{"formula": "half-Heusler TiPtGe", "xc": "r²SCAN shifted to the HSE06 gap", "static refractive index n(0)": 3.93, "electronic part of the relative permittivity (ε_el)": 15.4, "refractive index n (λ = 589 nm)": 4.83, "absorption threshold for vertical transitions at α = 1 μm⁻¹ [eV]": 2.57, "calculated optical absorption onset relative to E_g [eV]": 0.93, "absorption threshold for vertical transitions at α = 10 μm⁻¹ [eV]": 2.66}
{"formula": "orthorhombic PtCu2Au", "sg": "Cmmm", "xc": "r2SCAN meta-GGA", "modulus of rigidity [GPa]": 58.6, "Young modulus [GPa]": 159, "Poisson's ratio": 0.36, "volumetric mass density [g/cc]": 15.5, "incompressibility K [GPa]": 187, "A_U": 1.5}
{"formula": "trigonal LiYMo3O8", "sg": "P3m1", "xc": "r²SCAN+U", "mean Bader effective charge Q_B of Li [e]": 0.88, "mean Bader effective charge Q_B of Y [e]": 2.34, "mean Bader effective charge Q_B of Mo [e]": 2.31, "mean Bader effective charge Q_B of O [e]": -1.27}
{"formula": "orthorhombic Fe5Al3", "sg": "Cmmm", "xc": "r2SCAN meta-GGA", "total magnetic moment per atom [μB/atom]": 1.5}